r²SCAN+U+rVV10 gives AlMoO$_{3}$ (P2$_{1}$/m) a rigidity modulus of 62 GPa and a Young's modulus E of 159 GPa.

r²SCAN+rVV10 gives PdSe$_{2}$O$_{5}$ (C2/c) a rigidity modulus of 18 GPa and a Young's modulus E of 45 GPa.

r²SCAN gives CaYCu4Si4 (P4/mmm) a rigidity modulus of 71 GPa and a Young's modulus E of 176 GPa.

r²SCAN+U gives ScW12Mo11O48 (Cmmm) a rigidity modulus of 99 GPa and a Young's modulus E of 261 GPa.

r²SCAN predicts that Er$_{3}$Cu$_{4}$Ge$_{4}$ (Immm) has a rigidity modulus of 77 GPa and a Young's modulus E of 187 GPa.

r²SCAN predicts that CrB-type ScSi (Cmcm) has a rigidity modulus of 76 GPa and a Young's modulus E of 185 GPa.

r²SCAN gives BaPdO$_{2}$ (Cmcm) a rigidity modulus of 27 GPa and a Young's modulus E of 72 GPa.

r²SCAN gives Zr4N5 (C2/m) a rigidity modulus of 123 GPa and a Young's modulus E of 311 GPa.

r²SCAN+rVV10 predicts that V2P3O10 (P21/m) has a rigidity modulus of 59 GPa and a Young's modulus E of 154 GPa.

r²SCAN gives LaNiGe2 (Cmcm) a rigidity modulus of 56 GPa and a Young's modulus E of 142 GPa.

r²SCAN+rVV10 predicts that rock-salt LaP (Fm-3m) has a rigidity modulus of 49 GPa and a Young's modulus E of 121 GPa.

r²SCAN predicts that YCuSe2 (P21/c) has a rigidity modulus of 36 GPa and a Young's modulus E of 93 GPa.

r²SCAN gives Mg2Cr3SbS8 (R-3m) a rigidity modulus of 31 GPa and a Young's modulus E of 82 GPa.

r²SCAN gives Ba$_{12}$Ru$_{3}$VO$_{28}$ (P1) a rigidity modulus of 28 GPa and a Young's modulus E of 75 GPa.

r²SCAN+D4 predicts that 2H-WSe$_{2}$ (P6$_{3}$/mmc) has a rigidity modulus of 36 GPa and a Young's modulus E of 87 GPa. As measured, WSe2 (P63/mmc) has a Young's modulus of 258.6 GPa (monolayer).

r²SCAN gives Al$_{8}$C$_{3}$N$_{4}$ (R-3m) a rigidity modulus of 115 GPa and a Young's modulus E of 285 GPa.

r²SCAN gives ZrFe3Ge2 (Pnma) a rigidity modulus of 63 GPa and a Young's modulus E of 165 GPa.

r²SCAN+rVV10 predicts that LaSb$_{3}$Se$_{6}$ (P2$_{1}$/m) has a rigidity modulus of 13 GPa and a Young's modulus E of 34 GPa.

r²SCAN predicts that MnCoSi$_{2}$ (P2$_{1}$) has a rigidity modulus of 114 GPa and a Young's modulus E of 288 GPa.

r²SCAN+rVV10 predicts that MgZn$_{4}$O$_{5}$ (I-4m2) has a rigidity modulus of 41 GPa and a Young's modulus E of 114 GPa.

r²SCAN gives Mg$_{15}$AuHf$_{8}$O$_{32}$ (P1) a rigidity modulus of 63 GPa and a Young's modulus E of 163 GPa.

r²SCAN+rVV10 gives RbCd(NO$_{2}$)$_{3}$ (R3) a rigidity modulus of 17 GPa and a Young's modulus E of 44 GPa.

r²SCAN gives Sr$_{3}$(AsO$_{4}$)$_{2}$ (R-3m) a rigidity modulus of 44 GPa and a Young's modulus E of 115 GPa.

r²SCAN+rVV10 predicts that Ta$_{7}$Ru$_{6}$B$_{8}$ (P6/m) has a rigidity modulus of 173 GPa and a Young's modulus E of 439 GPa.